Calculated properties

Formula, Symmetry, Method, Spin splitting between the valence band edges [eV], Energy of the other spin channel's band edge above the conduction band minimum [eV]
Li2CrV3O8, C2/c, r²SCAN+U, 0.89, 0.67
BaO4, No. 14, r2SCAN meta-GGA, 0.50, 3.93
Cs2F8P, No. 12, r2SCAN meta-GGA, 0.39, 4.50
Cl8Ge2PuRb, No. 2, r²SCAN+U, 0.70, 1.45
C8H12CuN4O6V2, No. 14, r²SCAN+rVV10, 0.15, 0.18
AgF6NaRb, No. 5, r2SCAN meta-GGA, 1.01, 0.32
CaCl4Cu, No. 14, r²SCAN+U+rVV10, 0.12, 3.53
F8MnNa2Ti, No. 65, r²SCAN+U, 2.90, 0.10
C16H20NiO10, P-1, r²SCAN+rVV10, 0.00, 0.00
Ba2Mo2F11, P32, r²SCAN+U, 1.82, 1.10
CsYCrCl6, C2, r²SCAN+U+rVV10, 2.44, 1.46
Co3FeLa4O12, No. 2, r²SCAN+U, 0.25, 0.88
Li2SrNbF8, I-4, r2SCAN meta-GGA, 4.62, 0.59
Br6CeNaTl2, No. 14, r²SCAN+U, 1.02, 0.85
Co2Cr8CuFeS16, No. 160, r2SCAN meta-GGA, 0.12, 0.66
Ce2Na3NpTe6, No. 12, r²SCAN+rVV10, 0.88, 0.29